DFT results

WC predicts that Ag$_{2}$O$_{2}$Pb (C2/c, #15) (-3% uniaxial deformation along [100]) has a conduction-band effective mass of 0.44 m_e.
optB88-vdW predicts that double perovskite Cl$_{6}$Cs$_{2}$InNa (ε$_{biax}$ = +1.6% in the (001) plane) has a conduction-band effective mass of 0.45 m_e.
r²SCAN gives KO$_{6}$ScZr$_{2}$ (Pmm2, #25) a conduction-band effective mass of 0.89 m_e.
r²SCAN predicts that KLiNb$_{2}$O$_{6}$ (C2, #5) (+2.4% (001) biaxial strain, out-of-plane dimension fixed) (remark: doubtful) has a conduction-band effective mass of 2.64 m_e.
PBE predicts that NaBaHfBiO6 (F-43m) (-0.75% uniaxial strain along [110]) (remark: doubtful) has a conduction-band effective mass of 0.35 m_e.
SCAN predicts that BrCl$_{2}$K$_{3}$ (P$\bar{3}$m1, #164) (ε$_{biax}$ = -2% in the (0001) plane) has a conduction-band effective mass of 0.39 m_e.
MS2 predicts that MgHgSeTe (Pmm2) (on the lattice of MgMnSeTe) has a conduction-band effective mass of 0.11 m_e.
PBEsol gives Ga$_{5}$N$_{6}$Sc (Cm, #8) a conduction-band effective mass of 0.21 m_e.
PBEsol predicts that orthorhombic perovskite LaO$_{3}$Sc (ε$_{biax}$ = +1% in the (001) plane) has a conduction-band effective mass of 1.28 m_e.
PBE predicts that a 2D slab of InS has a conduction-band effective mass of 0.41 m_e.
PBEsol gives AgTaN₂ (R-3m) a conduction-band effective mass of 0.63 m_e.
PBE predicts that LaNaO$_{6}$Sn$_{2}$ (I$\bar{4}$2m, #121) has a conduction-band effective mass of 0.30 m_e.